DFT results

r2SCAN+rVV10 run on melt-quenched amorphous HfMgAlOxNy (Hf:Mg:Al = 50:26:24, O:N = 50:50) (remark: a learned potential made the glass) finished: density = 7.08 g/cm³
r2SCAN with HSE06's shift run on amorphous Hf48Ti19Ta18Si15 oxide (remark: a learned potential made the glass) finished: computed Tauc gap = 4.509 eV, refractive index at 633 nm = 2.049
r2SCAN+rVV10 run on melt-quenched amorphous HfSiOxNy (Hf:Si = 79:21, O:N = 93:7) (remark: a learned potential made the glass) finished: harmonic heat capacity (100 K) = 0.123 J/(g K), harmonic heat capacity (150 K) = 0.183 J/(g K), harmonic heat capacity (200 K) = 0.231 J/(g K), harmonic heat capacity (250 K) = 0.268 J/(g K), harmonic heat capacity (300 K) = 0.297 J/(g K), harmonic heat capacity (400 K) = 0.335 J/(g K)
r2SCAN+rVV10 run on melt-quenched amorphous Ta0.82Si0.18O2.41 (remark: a learned potential made the glass; this method failed its lab check; its conductivities tend to be low) finished: Allen-Feldman thermal conductivity (600 K) = 0.748 W/(m K)
r2SCAN+rVV10 run on amorphous As18Ge15Se67 (remark: a learned potential made the glass) finished: density = 4.29 g/cm³
r²SCAN run on amorphous Fe76Hf16Cr8 (remark: a learned potential made the glass) finished: harmonic heat capacity (100 K) = 0.198 J/(g K), harmonic heat capacity (150 K) = 0.257 J/(g K), harmonic heat capacity (200 K) = 0.286 J/(g K), harmonic heat capacity (250 K) = 0.301 J/(g K), harmonic heat capacity (300 K) = 0.310 J/(g K), harmonic heat capacity (400 K) = 0.319 J/(g K)
r2SCAN+rVV10 run on melt-quenched amorphous Si–C (58 at.% Si and 42 at.% C, 2.481 g/cc) (remark: a learned potential made the glass) finished: pressure = -8.5 GPa
r2SCAN+rVV10 run on amorphous Si68H32 at 1.885 g/cm³ (remark: a learned potential made the glass; the alloy has partly unmixed; this method failed its lab check; its conductivities tend to be low) finished: Allen-Feldman thermal conductivity (600 K) = 0.514 W/(m K)
r²SCAN run on amorphous Co73Nb16Si11 (remark: a learned potential made the glass) finished: density = 8.44 g/cm³
r²SCAN run on amorphous Co53Fe27B12Si8 (remark: a learned potential made the glass) finished: harmonic heat capacity (500 K) = 0.477 J/(g K), harmonic heat capacity (600 K) = 0.484 J/(g K)
r2SCAN+rVV10 run on amorphous Sb34P14Te52 (remark: a learned potential made the glass; its conductivities tend to be high) finished: Cahill-Pohl minimum thermal conductivity at 300 K = 0.25 W/(m K), Cahill-Pohl minimum thermal conductivity at high temperature = 0.25 W/(m K), longitudinal speed of sound = 2.27 km/s, transverse speed of sound = 1.21 km/s
r2SCAN+rVV10 run on melt-quenched amorphous Ge0.28As0.41Te0.24Se0.07 (remark: a learned potential made the glass; this method failed its lab check; its conductivities tend to be low) finished: Allen-Feldman thermal conductivity at 300 K = 0.166 W/(m K), thermal diffusivity at 300 K = 0.118 mm²/s
r2SCAN+rVV10 run on melt-quenched amorphous Zn0.7In0.3O1.15 (remark: a learned potential made the glass) finished: harmonic heat capacity (100 K) = 0.209 J/(g K), harmonic heat capacity (150 K) = 0.296 J/(g K), harmonic heat capacity (200 K) = 0.361 J/(g K), harmonic heat capacity (250 K) = 0.407 J/(g K), harmonic heat capacity (300 K) = 0.439 J/(g K), harmonic heat capacity (400 K) = 0.479 J/(g K)
r2SCAN+rVV10 run on melt-quenched amorphous Hf0.92Nb0.08O2.04 (remark: a learned potential made the glass) finished: density = 9.10 g/cm³
r2SCAN+rVV10 run on melt-quenched amorphous SiLaAlOxNy (Si:La:Al = 64:28:8, O:N = 69:31) (remark: a learned potential made the glass) finished: density = 3.959 g/cm³, Young's modulus = 95.486 GPa, mean coordination of the cations = 4.872, mean bond length = 2.039 Å, formation energy = -2.608 eV/atom
r2SCAN+rVV10 run on amorphous Si51B36Al13 oxide (remark: a learned potential made the glass; the cells have voids) finished: harmonic heat capacity (500 K) = 1.05 J/(g K), harmonic heat capacity (600 K) = 1.12 J/(g K)